Simulation summary

tetragonal AgPO2 [No. 99] by PBE+D3(BJ) -> average volume per atom 12.2 Å3/atom
hexagonal AlInO3 [No. 194] by DFT (PBEsol) -> average volume per atom 10.9 Å3/atom
MoWTe3S, freestanding sheet by WC -> VBM depth below vacuum 4.92 eV
orthorhombic MnFePtNi [No. 47] by LAK -> net magnetization 2.03 μ_B/atom